DFT results

PBEsol ΔSCF on r2SCAN+rVV10 geometries run on La₂O₃(0001) (hexagonal, hydroxylated, 10.0 OH/nm²), surface O atom (bonded to 2 La, and to W of the adsorbate; 0.2 Å above the adsorbate-free surface's top heavy atom) beside the adsorbed product of the step O-H* + WF6 → O-WF5* + HF, coverage 0.83 per nm² (remark: its lab check passed, but had no case like this; one of several forms of this termination; the surface is metastable, as it has a lower form; the substrate's O line converged slowly; the product may have lower forms; a little less sure, as it converged slowly) finished: O 1s core-level shift with respect to the substrate line = 1.68 eV